DFT results

Q: What does hybrid DFT (HSE06) give for a palladium interstitial defect (Pd_i) in rock-salt PbSe?
A: The distance from the Pd atom to its nearest neighbour, Se (charge 0) is 2.68 Å.